Simulation summary

Crystal  Symmetry  Case  experiment  Theory  Remark  Result
Hf2Nb2CrN5  I4/mmm  -  -  DFT (LDA)  -  DOS within ~0.2 eV of E$_{F}$ 0.455 states/eV per atom; near-E$_{F}$ spin polarization 9.49 %; maximum spin magnetic moment on a single atom 2.032 μB
ordered Ta$_{0.5}$Nb$_{0.5}$C  R$\bar{3}$m, #166  -  -  DFT (LDA)  -  DOS within ~0.2 eV of E$_{F}$ 0.332 states/eV per atom; Fermi velocity averaged over the Fermi surface 7.693 10⁵ m/s
cubic strontium cobaltite  -  +1% (111) biaxial strain  SrCoO3 (cubic perovskite, Pm-3m): ordered moment = 2.5 μB (single crystal, for Co, high-pressure synthesis)  DFT-PBEsol  -  DOS within ~0.2 eV of E$_{F}$ 0.669 states/eV per atom; near-E$_{F}$ spin polarization -74.57 %; maximum spin magnetic moment on a single atom 1.825 μB; strain energy per atom 2.177 meV atom⁻¹; average in-plane stress (σ$_{xx}$ + σ$_{yy}$)/2 (tensile > 0) 3.368 GPa
HfReTe$_{4}$  P3m1, #156  -  -  rev-vdW-DF2  -  DOS within ~0.2 eV of E$_{F}$ 0.599 states/eV per atom; near-E$_{F}$ spin polarization 45.22 %; maximum spin magnetic moment on a single atom 0.949 μB
SrAl4  I4/mmm  on the lattice of SrGa4  -  DFT-PBE  -  DOS within ~0.2 eV of E$_{F}$ 0.256 states/eV per atom
D019 lanthanum trialuminide  -  -  -  DFT-PBE  -  DOS within ~0.2 eV of E$_{F}$ 0.313 states/eV per atom
CoAgAl  I4mm  -0.8% uniaxial strain along [001]  -  rev-vdW-DF2  doubtful  DOS within ~0.2 eV of E$_{F}$ 0.465 states/eV per atom
selenium (Se)  Pm$\bar{3}$m, #221  -  -  DFT-PBE  -  DOS within ~0.2 eV of E$_{F}$ 0.502 states/eV per atom; Fermi velocity averaged over the Fermi surface 15.95 10⁵ m/s
vanadium dioxyfluoride (VO$_{2}$F)  P4/mmm, #123  in the NbO$_{2}$F lattice  -  LDA (VWN)  -  DOS within ~0.2 eV of E$_{F}$ 0.392 states/eV per atom; Fermi velocity averaged over the Fermi surface 2.635 10⁵ m/s; maximum spin magnetic moment on a single atom 0.000 μB
Cu$_{2}$Mg  I4/mmm, #139  uniaxial strain ε = -3% along [100]  -  r2SCAN+rVV10  -  DOS within ~0.2 eV of E$_{F}$ 0.308 states/eV per atom; Fermi velocity averaged over the Fermi surface 10.91 10⁵ m/s
VTa$_{4}$TiC$_{4}$  C2/m, #12  -  -  DFT-PBEsol  -  DOS within ~0.2 eV of E$_{F}$ 0.254 states/eV per atom
PtVTe$_{4}$  C2/m, #12  -2.25% strain along the [001] axis, no transverse cell relaxation  -  DFT (LDA)  -  DOS within ~0.2 eV of E$_{F}$ 0.608 states/eV per atom; near-E$_{F}$ spin polarization 42.08 %; maximum spin magnetic moment on a single atom 1.454 μB
LiAu  P6$_{3}$/mmc, #194  -  -  DFT-PBE  -  DOS within ~0.2 eV of E$_{F}$ 0.251 states/eV per atom; Fermi velocity averaged over the Fermi surface 7.854 10⁵ m/s; direction-averaged ω$_{p}$ 5.654 eV; basal-plane Drude plasma energy ħω_p 3.614 eV; unscreened plasma frequency along c 8.352 eV; product of resistivity and electron mean free path, averaged over directions 15.77 10⁻¹⁶ Ω m²
ZrTaTi2Si4  Cmmm  +1% uniaxial strain along [100]  -  DFT-PBEsol  -  DOS within ~0.2 eV of E$_{F}$ 0.575 states/eV per atom; strain energy per atom 0.634 meV atom⁻¹; uniaxial stress (tension positive) 1.535 GPa
Ba2Sb  I4/mmm  +1.8% shear strain between [110] and [001]  -  r2SCAN+rVV10  -  DOS within ~0.2 eV of E$_{F}$ 0.482 states/eV per atom
Si4C3Ge  Cm  +2% uniaxial strain along [001], other dimensions held  -  optB88-vdW  -  DOS within ~0.2 eV of E$_{F}$ 0.112 states/eV per atom
TiTaNb2Ru4  Amm2  -  -  DFT-PBE  -  DOS within ~0.2 eV of E$_{F}$ 0.939 states/eV per atom
In4P3As  R-3m  -  -  WC  -  DOS within ~0.2 eV of E$_{F}$ 0.495 states/eV per atom
SnAuLi$_{2}$  F$\bar{4}$3m, #216  at 3 GPa  -  SCAN  -  DOS within ~0.2 eV of E$_{F}$ 0.227 states/eV per atom; Fermi velocity averaged over the Fermi surface 11.30 10⁵ m/s
BiMg$_{2}$  Fm$\bar{3}$m, #225  -  -  PW91  -  DOS within ~0.2 eV of E$_{F}$ 0.710 states/eV per atom; Fermi velocity averaged over the Fermi surface 6.856 10⁵ m/s
PdTi$_{2}$TaSi$_{4}$  Pmmm, #47  at 20 GPa  -  DFT (LDA)  -  DOS within ~0.2 eV of E$_{F}$ 0.600 states/eV per atom
AlZr$_{2}$C MAX phase  P6$_{3}$/mmc, #194  -  -  r2SCAN+rVV10  -  DOS within ~0.2 eV of E$_{F}$ 0.305 states/eV per atom
VGe$_{3}$  Pm$\bar{3}$n, #223  +1.5% strain along the [111] axis, no transverse cell relaxation  -  DFT-PBEsol  -  DOS within ~0.2 eV of E$_{F}$ 0.558 states/eV per atom; maximum spin magnetic moment on a single atom 1.332 μB; strain energy per atom 1.004 meV atom⁻¹; uniaxial stress (tension positive) 1.482 GPa
Nb2CSi  Pmmn  at 8 GPa  -  MS2  -  DOS within ~0.2 eV of E$_{F}$ 0.507 states/eV per atom